First-principles data

r²SCAN run on orthorhombic PbMg₂ in No. 62, r2SCAN structure, axes b < a < c finished: ⟨vF⟩ = 7.45 ×10⁵ m/s
r²SCAN+rVV10 run on amorphous MoO3 with 4.1 OH per nm² (a model of molybdenum's native oxide), reaction [C2H3O2]* + HfCl4 → Cl* + [C2H3O2]HfCl3* at a full inhibitor layer of acetic acid (bound by AcOH + OH* → C2H3O2* + H2O; 4.1 per nm²), 1.46 nm² cell (remark: not checked against measurements; a surface atom is drawn up, over an unknown barrier; in the adsorbed product the ligand only bridges to the surface; one patch of a glass that a learned potential made; other bonds change too; the reference layer relaxed to a lower form) finished: ΔEr for forming the adsorbed products from the non-interacting reactants = -1.26 eV
HSE06 + Boltzmann transport with a constant mean free path run on tetragonal AuZr₂ in No. 139, r2SCAN structure (remark: the same calculation in r2SCAN missed its lab check; the lattice has imaginary phonons at 295 K in one or more functionals) finished: ordinary low-field Hall coefficient RH for B ∥ a at 295 K (negative for electrons) = 7.41 ×10⁻¹⁰ m³/C, low-field ordinary Hall coeff. (295 K, B ∥ c, n-type negative) = 1.61 ×10⁻¹⁰ m³/C, direction-averaged ordinary low-field Hall coefficient RH at 295 K (negative for electrons) = 5.48 ×10⁻¹⁰ m³/C
r²SCAN+rVV10 run on hydroxylated m-ZrO₂(-111) surface (4.5 bridging OH/nm²), reaction O-H* + Mo(NtBu)2(NMe2)2 → O-Mo(NtBu)(NHtBu)(NMe2)2* (Mo(NtBu)2(NMe2)2 = bis(tert-butylimido)bis(dimethylamido)molybdenum), 1.33 nm² cell finished: Bader charge on the reacting H atom in the transition state = 0.53 e, Bader charge on the reacting Mo atom in the transition state = 2.43 e, Bader charge on the reacting N atom in the transition state = -1.14 e
optB88-vdW//r²SCAN+rVV10 run on pristine W(110), dichlorobis(cyclopentadienyl)hafnium adsorbed on a full inhibitor layer of butanethiol (bound by BuSH → C4H9* + S* + ½ H2; 2.7 per nm²), 1.48 nm² cell (remark: not checked against measurements) finished: molecular adsorption energy (negative if bound) = -1.04 eV
HSE06 run on low quartz (SiO₂), interstitial H atom next to a B atom occupying a Si lattice site, charge -1, spin 1/2, about C1 symmetry, nucleus: H with 6 O at 2.21 to 2.49 Å and 2 Si at 2.37 to 2.47 Å, part of the defect and with the most spin (remark: this charge is never the stable one) finished: A_iso(¹H) = 1426 MHz, ¹H anisotropic hyperfine constant b (A∥ = a + 2b) = 3.27 MHz, spin density integrated over the atom's Voronoi cell = 0.816 electrons, s contribution to the site's PAW-sphere spin magnetisation = 0.380 electrons, p-orbital spin population in the atom's PAW sphere = 0.001 electrons
ωB97M-V/C-PCM//B3LYP-D4 run on process H₂O + Si(GeH₃)₂(SiH₃)(SiH₂OH) → SiH₂(OH)₂ + SiH(GeH₃)₂(SiH₃) in the aqueous phase, undissociated molecules at 1 mol/L in pure water, no explicit solvent (remark: checked against only a few measurements) finished: ΔG at 25 °C = -108.6 kJ mol⁻¹
LDA run on anatase-type TiO₂ containing 1 interstitial H and 1 Ti-site Lu for every 8 formula units, lowest arrangement found, stress-free, space group Cm, the ideal anatase cell's axes a ≤ b (remark: not checked against measurements) finished: cell parameter a = 3.750 Å, unit-cell edge length b = 3.772 Å, length of lattice vector c = 9.811 Å, formula-unit volume = 34.69 Å³, largest cell-angle deviation Δθ_max from 90° = 0.3 °
BEEF-vdW on rev-vdW-DF2 geometries run on clean tantalum (110) surface, ordered monolayer of the phosphonic acid C18H39O3P (R-PO(OH)2 → RPO3H* + ½ H2, R = octadecyl) (remark: not checked against measurements; a small difference, which magnifies errors) finished: ΔE per added molecule (3.72 → 4.35 molecules/nm², ΔE < 0 favorable) = -4.4 eV, ΔE per added molecule (4.35 → 5.21 molecules/nm², ΔE < 0 favorable) = -1.6 eV
r²SCAN-D4//rev-vdW-DF2 run on crystalline Rh(acac)3, molecular crystal, space group P21/c, 4 formula units per primitive cell, hypothetical packing copied from the Cr analogue (remark: the same calculation in rev-vdW-DF2 missed its lab check on differences between like compounds) finished: electronic sublimation energy (no vibrational corrections) = 140.1 kJ mol⁻¹, ΔH_sub(298 K) = 133.3 kJ mol⁻¹, D4 term of the sublimation energy excluding zero-point and thermal effects = 83.8 kJ mol⁻¹
r²SCAN + defect scattering theory run on Cu2Al3 in P-3m1, Cu on Al's site, the 2d Al site (remark: not checked against measurements) finished: average residual resistivity per at.% over crystal directions, dilute limit = 4.44 μΩ cm per at.%, Δρ0,a/c in the dilute limit = 4.01 μΩ cm per at.%, out-of-plane (c-axis) residual resistivity per at.%, dilute limit = 5.31 μΩ cm per at.%
optB88-vdW//rev-vdW-DF2 run on the reaction cyclo[CH2CHCHCH2CHCHCHCH]* + O* → cyclo[CH2CHCHCHCHCHCHCH]* + OH* on Cu(111) (remark: the same calculation in rev-vdW-DF2 missed its lab check) finished: barrier height from the separately adsorbed reactants = 0.28 eV
HSE06 run on near-interface N vacancy in SiO₂/Si₃N₄, 1.1 Å into the amorphous Si3N4 from interface 2, at a site bonded to 3 Si (remark: one site in one model; the defect moves or rebonds away from this site; this method missed its lab check) finished: vertical defect level above the valence band edge of amorphous Si₃N₄, charge state 0 to -1 = 3.87 eV, Franck-Condon relaxation energy in charge state -1 after the vertical transition from 0 = 1.19 eV, vertical defect level above the valence band edge of amorphous Si₃N₄, charge state -1 to 0 = 1.40 eV, Franck-Condon relaxation energy in charge state 0 after the vertical transition from -1 = 1.28 eV, ΔQ = (Σ mi ΔR_i²)^½ between charge states 0 and -1 = 2.7 amu^½ Å
HSE06 ΔSCF on r²SCAN+rVV10 geometries run on am-InGaZnO₄ with a surface OH concentration of 6.9 per nm², Zn atom (bonded to 2 C, and to O of the surface) of intact adsorbed ZnMe2, coverage 0.86 per nm² (remark: not checked against measurements; one small patch, and a learned potential made the glass; the surface is metastable, as it has a lower form) finished: core-level Zn 2p3/2 binding-energy shift (relative to Zn bonded to 2 C in gaseous ZnMe2) = -2.14 eV
r²SCAN with semicore states run on amorphous 1:2:1 indium-gallium-zinc oxide, In atom (bonded to 6 O at 2.09 to 2.48 Å), defect-free, quenched sample 4 (remark: such values missed their lab check, which had only other elements; a learned potential made the glass) finished: ¹¹⁵In quadrupole coupling C_Q (eQV_zz/h) = 167 MHz
r²SCAN run on amorphous 2:1:1 indium-gallium-zinc oxide, In atom (bonded to 5 O; to 6 O without the defect; 3.61 Å from the defect) at interstitial H (charge -1; as H on metal; nearest metals Ga at 1.8 Å, In at 2.0 Å, Zn at 2.5 Å, In at 3.1 Å and Ga at 3.2 Å) (remark: such values missed their lab check, which had only other elements; a learned potential made the glass; usually not the lowest form at this charge) finished: ¹¹⁵In quadrupole coupling C_Q (eQV_zz/h) = 115 MHz, asymmetry parameter of the nuclear quadrupole interaction = 0.76
PBE0-D3(BJ)//ωB97X-D3(BJ) run on the gas-phase dissociation RhCl(CO)2 → Rh(CO)2 + Cl (remark: not checked against measurements) finished: bond dissociation energy D_0 = 3.68 eV
r²SCAN run on S_Si at the (211) twin boundary in C11b MoSi₂, substituting for Si 3.4 Å from the boundary plane, one solute atom per 0.85 nm² (remark: not checked against measurements) finished: E_seg relative to a substitutional site in bulk MoSi₂ (negative if bound) = -0.18 eV
r²SCAN+rVV10 run on perovskite-type SrTiO₃ with 2 Ga on the Ti sublattice and 1 vacancy on the O sublattice per 4 formula units, lowest arrangement found, stress-free, space group Amm2 (remark: not checked against measurements) finished: O-projected weight of the valence band edge = 0.97, Ti weight at the conduction band minimum (CBM) = 0.85, O weight at the conduction band minimum (CBM) = 0.12
HSE06 (partly with r²SCAN force constants) + T-matrix run on cubic diamond (C), interstitial Si atom, charge -1, 1 unpaired electron (remark: not checked against measurements; leaves out scattering by the defect's spin or reorientation; from a small supercell, whose images affect the defect strongly) finished: ν_res for phonon scattering = 7.6 THz
r²SCAN run on amorphous 5:1:6 indium-gallium-zinc oxide, Zn atom (bonded to 5 O; 2.54 Å from the defect) at interstitial H (charge -1; as H on metal; nearest metals In at 1.8 Å, Zn at 2.2 Å, Zn at 2.5 Å, Zn at 3.2 Å and In at 3.3 Å) (remark: such values missed their lab check; a learned potential made the glass; usually not the lowest form at this charge) finished: ⁶⁷Zn quadrupole coupling C_Q (eQV_zz/h) = 15.2 MHz, asymmetry parameter of the nuclear quadrupole interaction = 0.11
RPBE ΔSCF on r²SCAN+rVV10 geometries run on bare Ru(0001) surface, Cl atom (bonded to Si, and to Ru of the surface; one of 2 alike) of intact adsorbed Si2Cl6, coverage 0.99 per nm² (remark: its lab check passed, but had no case like this; at best metastable, as a reacted form is lower) finished: binding energy Eb of the chlorine 2p3/2 level with respect to the Fermi energy after calibration to one experimental line = 200.26 eV
TASK on r²SCAN geometries run on InP (F-43m) at 6.25% Si occupancy of the P site (1.2×10²¹ Si atoms per cm³), periodic array of neutral dopants, at the undoped r2SCAN+rVV10 lattice, no spin-orbit coupling (remark: not checked against measurements) finished: impurity scattering potential for holes (rms matrix element times cell volume) at q = 0.76 Å⁻¹ and 0.25 eV from the valence band edge = 140 eV Å³
r²SCAN+rVV10 run on amorphous Al₂O₃ film surface with an areal OH density of 7.2/nm², MoO2Cl2 adsorbed on a full inhibitor layer of chlorotrimethylsilane (bound by SiMe3Cl + H* → SiC3H9* + HCl; 2.7 per nm²), 1.11 nm² cell (remark: not checked against measurements; one patch of a glass that a learned potential made; the slab has a lower form) finished: molecular adsorption energy (negative if bound) = -0.63 eV